PBEsol gives Co3Zn (No. 166) a formation energy per atom of 0.0 eV/atom.

PBEsol predicts that ZnInAsS (R3m) has a ρ_calc of 4.977 g/cc, an average nearest-neighbor distance of 2.458 Å, a unit-cell parameter a of 4.091 Å, a unit-cell edge length c of 19.83 Å and an average of the 4 shortest interatomic distances from the Zn site of 2.451 Å.

r2SCAN predicts that fergusonite NbO4Y (No. 15) (remark: doubtful) has a m_e* of 1.64 mₑ.

r2SCAN+rVV10 gives NbPtSe6Sn (No. 146) (at a pressure of 1 GPa) a N(E) within ~0.2 eV of E_F of 0.387 states/eV per atom.

HSE06 predicts that ILa2O4Yb (No. 123) (+3% (001) biaxial strain, out-of-plane dimension fixed) has an average nearest-neighbor distance of 2.509 Å, a shortest I–neighbor distance in the first coordination shell of 3.863 Å and a maximum first-shell I–neighbour separation r_max of 4.129 Å.

MVS gives MgMnSi (No. 129) (+1.2% uniaxial deformation along [001]) a computed band gap of 0.0 eV.

PET-OMAD-S+D3(BJ) (machine-learned potential) predicts that AsGa3In3NP4 (No. 1) ((010) biaxial strain, ε = +0.75%) has a cell volume per atom of 21 A^3/atom.

HSE06+D3 predicts that C5H3I2N (No. 42) (at a pressure of 1 GPa) has a m_e* of 0.78 mₑ.